DFT results

Crystal  Space group  Case  Method  Remark  Result
amorphous indium gallium zinc oxide with an atomic ratio of In:Ga:Zn = 4:2:3  -  O atom (bonded to 2 In and 2 Ga; to 1 In and 2 Ga without the defect; 3.84 Å from the defect) at an O vacancy (charge 0; the missing O was bonded to 2 In and 1 Zn; nearest metals In at 1.8 Å, Zn at 2.0 Å, In at 2.1 Å, In at 3.5 Å and Ga at 3.5 Å)  LAK on r2SCAN geometries  such values missed their lab check; a learned potential made the glass  ¹⁷O quadrupolar coupling constant C_Q 2.98 MHz
cleavage of the Si–N bond of the silicon nitride cluster model Si(OH)<sub>3</sub>-NH<sub>2</sub> by H<sub>3</sub>PO<sub>4</sub> in aqueous solution  -  6 extra explicit H2O, [etchant] = 1 M, associative pathway  ωB97M-V/C-PCM//B3LYP-D4  this method missed its lab check; the change with temperature is unreliable; ωB97M-V's Si-N barriers are far below those from measured etch rates  log10 of the Eyring rate constant per bond (s⁻¹) at 80 °C and 1 M etchant 9.4; log10 of the Eyring rate constant per bond (s⁻¹) at 160 °C and 1 M etchant 8.0
reaction 1/2 [CoCl2]2(g) + 1/3 B2H6(g) → Co(s) + 2/3 BCl3(g) + H2(g)  -  -  optB88-vdW//rev-vdW-DF2  this method missed its lab check, putting depositions too far uphill  electronic energy of reaction -1.51 eV; Gibbs free energy of reaction at 200 °C and 1 bar partial pressure of each gas -1.91 eV; Gibbs free energy of reaction at 300 °C and 1 bar partial pressure of each gas -1.97 eV; Gibbs free energy of reaction at 400 °C and 1 bar partial pressure of each gas -2.03 eV
a-InGaZnO<sub>4</sub> (6.9 OH/nm²)  -  band of the rock of CH3 bonded to C (mixed with the rock of CH2 bonded to C and O; the 3rd highest in wavenumber of 3 such; 4 modes per cell) at the reacting site after the step O-H* + Si(OEt)4 → O-Si(OEt)3* + EtOH, lateral cell size 1.2 nm²  PBEsol  not checked against measurements; one small patch, and a learned potential made the glass; the product may have lower forms; rough, from few k-points  in-plane infrared intensity I<sub>x</sub> + I<sub>y</sub> per cell 160 km/mol
AlEt3 adsorbed on GaN(0001), with NH2 on three in four of the top Ga atoms and NH3 on the rest  -  molecular adsorption, coverage 0.95 nm⁻²  RPBE-D3//r2SCAN+rVV10  not checked against measurements; the slab has an unscreened polarization field; counts from the monomer, though the vapour can be largely dimers  adsorption energy E<sub>ads</sub> (negative = exothermic) -1.07 eV
bare zinc-blende ZnS(110)  -  C atom (bonded to H, N and C; one of 2 alike) of intact adsorbed pyridine, adsorbate coverage of 0.82 per nm²  r2SCAN+rVV10  -  d(C–H) 1.08 Å; d(C–N) 1.34 Å; bonded C–C distance 1.38 Å; z − z(top heavy atom of the adsorbate-free surface) 2.1 Å
gaseous WHEt5⁻  -  doublet, rearranged, anion of: pentaethylhydridotungsten  ωB97X-D3(BJ)  -  ZPE correction 9.016 eV
MgZn<sub>3</sub>Se<sub>4</sub>  P-43m  Mg-site La (La<sub>Mg</sub>), atomically ordered alloy  r2SCAN with HSE06 band edges  this method missed its lab check  highest thermodynamically stable charge state 1 e; q<sub>min</sub> (lowest stable charge state) 0.00 e
hexagonal La<sub>2</sub>O<sub>3</sub>(0001), initially bare, with 5.8 O per nm² each replaced by 2 Br  -  lateral cell area of 1.20 nm²  r2SCAN+rVV10  a rebuilt layer, which a real surface needn't reach  VBM of the upper half of the slab vs. vacuum -7.29 eV; lowest unoccupied state in the upper half of the slab, referenced to the vacuum level -2.98 eV
Cu  Fm-3m  randomly placed Ti atoms on Cu sites, 12.0 per 100 lattice sites  PBEsol  -  root mean square deviation (RMSD) of atomic positions from the lattice sites 0.07 Å; greatest principal strain in any simulation cell with respect to the perfect crystal of equal volume, uncertain by ≤2 points 0.4 %
amorphous In-Ga oxide (In:Ga = 3:1)  -  Ga atom (neighbours O at 1.89, 1.89, 1.92 and 2.00 Å; H at 1.81 Å; nearest metal In at 3.11 Å; 1.81 Å from the defect) at an O vacancy holding one H (charge +1; as H on metal; the missing O was bonded to 3 In and 1 Ga; nearest metals Ga at 2.0 Å, In at 2.1 Å, In at 2.2 Å, In at 2.4 Å and In at 3.6 Å)  HSE06 on r2SCAN geometries  such values missed their lab check; a learned potential made the glass  C_Q(⁷¹Ga) 17.7 MHz; quadrupolar asymmetry 0.51
monoclinic hafnium oxide  P2<sub>1</sub>/c  Nb–N complex (Nb<sub>Hf</sub>–N<sub>i</sub>), charge -1, spin 1/2, about C1 symmetry, nucleus: Nb with 7 O at 2.00 to 2.33 Å and 1 N at 2.10 Å, part of the defect and with the most spin  PBEsol on HSE06 geometries  transition-metal guests' couplings missed their lab check; this charge is never the stable one; the orbital term is left out, and may be large  dipolar ⁹³Nb hyperfine coupling T (A∥ = A<sub>iso</sub> + 2T) -82.6 MHz
Ru(0001) slab with H adatoms in threefold fcc sites at full monolayer coverage  -  Al atom (bonded to 3 N, and to Ru of the surface) of intact adsorbed Al(NMe2)3, adsorbate coverage of 0.99 per nm²  r2SCAN+rVV10  a bond of the surface opens  Al-N bond length (min) 1.81 Å; maximum Al–N bond length 1.90 Å; aluminum–ruthenium bond distance to the surface 2.63 Å; z − z(top heavy atom of the adsorbate-free surface) 2.5 Å
Mo  Im-3m  ordered alloy with Nb on 1 of 16 Mo sites, neutral Mo15Nb cell of symmetry Pm-3m, in tension along [100], other stresses relaxed  r²SCAN  -  volume change at 1% tensile strain 0.5 %; volume change at 2.5% tensile strain 1.2 %; volume change at 5% tensile strain 2.5 %; volume change at 7.5% tensile strain 3.7 %; volume change at 10% tensile strain 4.7 %; volume change at 12.5% tensile strain 5.4 %
β-Si3N4(0001) with 6.0 OH and 6.0 NH per nm²  -  etch step (*N)2(*NH)Si(OH) + HF(g) + NH3(g) → (*N)2SiF(OH)···*NH2 + NH3(g) (HF adding across the Si-N back bond (to *NH), with NH3 as the proton's relay), 1.50 nm² cell  r2SCAN+rVV10  the saddle covers only a later part of the step; the surface is metastable, as it has a lower form  ZPE(TS) − ZPE(separated reactants) 0.23 eV
amorphous Ga<sub>2</sub>O<sub>3</sub> network  -  reaction Ga-O + H2S → Ga-SH + H-O of one molecule with one Ga-O bond, lowest value found among bonds of this type  r2SCAN+rVV10  this method missed its lab check on reaction energies; a learned potential made the glass; the search is unsure in glasses with a metal; the attacked bond doesn't fully break  ΔE<sub>rxn</sub> (vs. free molecule + empty glass, negative = favourable) -1.11 eV